DFT results

Calculations on the (0001) facet of Zr₅Ga₃ (space group P6₃/mcm) (top layer a half layer of Zr, then Zr₃Ga₃) with DFT (r2SCAN) yield a surface energy of 1.71 J/m².

Calculations on the (010) facet of ZnAlON (space group Pmc2₁) (top layer Zn, then N) with DFT (r2SCAN) yield a surface energy of 1.75 J/m².

Calculations on the (010) facet of BaCoS₂ (space group P1̄) (top layer S, then Ba) with DFT (r2SCAN) yield a surface energy of 0.34 J/m².

Calculations on the (100) facet of YPt₂Ge₂ (space group P4/nmm) (top layer YPt₂Ge₂, then YPt₂Ge₂) with DFT (r2SCAN) yield a surface energy of 1.08 J/m².

Calculations on the (110) facet of YScGeO₅ (space group C2/c) (top layer O, then YGeO) with DFT (r2SCAN) yield a surface energy of 1.08 J/m².

With DFT (r2SCAN), we obtain for the (001) surface of Co3GaAl2 (space group P4/mmm) (ending in half a plane of Ga over Co) a surface energy of 2.50 J/m².

With r²SCAN+rVV10, we obtain for the (110) surface of Ag2GeSe2S (space group Cmc21) (ending in SeS over Ge) a surface energy of 0.40 J/m².

With r²SCAN+rVV10, we obtain for the (001) facet of alpha-TiNI (top layer I, then Ti) a surface energy of 0.14 J/m².